| formula | symmetry | system | functional | remark | result |
|---|---|---|---|---|---|
| CCHCHCHC adsorbed on tetragonal MoSi₂(110) with mixed Mo/Si termination | - | - | rev-vdW-DF2 | - | shortest interfacial C–Si bond, adsorbate C to surface Si 1.84 angstrom; shortest interfacial C–Mo bond, adsorbate C to surface Mo 2.27 angstrom; length of the longest C-C bond within the adsorbed species 1.49 angstrom; C–H bond distance in the adsorbate 1.10 angstrom |
| cubic yttrium oxide | #206 | substitutional cerium on the yttrium site (Ce_{Y}), substitutional site 8a, coordination number 6 with O ligands, mean bond length at the site 2.28 Å | DFT-HSE06 | - | nearest-neighbor Ce-O distance (charge state +1) 2.24 angstrom; cerium displacement from the lattice site in the +1 charge state 0.00 angstrom; nearest-neighbor Ce-O distance (charge state 0) 2.37 angstrom; cerium displacement from the lattice site in the 0 charge state 0.00 angstrom; nearest-neighbor Ce-O distance (charge state -1) 2.38 angstrom; cerium displacement from the lattice site in the -1 charge state 0.13 angstrom |
| Be on Ta's site in amorphous Ta36Si14N50 | - | mean over sites | PBEsol on r²SCAN geometries | not checked against measurements; a learned potential made the glass; only 1 site gave a value | substitutional defect formation energy (bulk Be and bulk Ta reservoirs) 0.68 eV |
| diamond cubic silicon | - | substitutional nitrogen impurity (N_{Si}), neutral, off-center N, 1 unpaired electron | DFT-r2SCAN | - | distance r(N–Si) to the 3 nearest Si atoms adjacent to N or to its site before relaxation 1.84 angstrom; N–Si stretching force constant for the 3 nearest Si atoms among the neighbors of N and of its initial site 8.4 eV/Å²; distance r(N–Si) to the 4th nearest Si (counting atoms neighbouring N or its site before relaxation) 3.13 angstrom; N–Si stretching force constant for the 4th nearest Si among the neighbors of N and of its initial site 0.1 eV/Å² |